First-principles data

crystal  case  functional  remark  principal value of the isotropic elastic dipole tensor, P, for q = -1 and E_F = E_VBM (positive = expansive) [eV]
gallium monoarsenide (GaAs)  F in an interstitial position, most stable configuration on the diffusion path  PBEsol  the same calculation in r2SCAN missed its lab check  2.1